Calculated properties

Crystal; Symmetry; Case; Functional; Result
Y3NiIn5 intermetallic; P31m; neutral missing In atom (VIn) (12-fold site), 27-atom simulation cell; r²SCAN; "mean radial shift ⟨Δr⟩ of the defect's first neighbours (negative if inward) -0.030 Å; max. displacement of host atoms 0.169 Å"
AuCuSnBi intermetallic; P3m1; -; r²SCAN; "unit-cell parameter a 4.386 Å; lattice constant c 5.338 Å; D_calc 10.98 g cm⁻³; nearest-neighbor distance averaged over all atoms 2.707 Å; minimum interatomic distance 2.604 Å"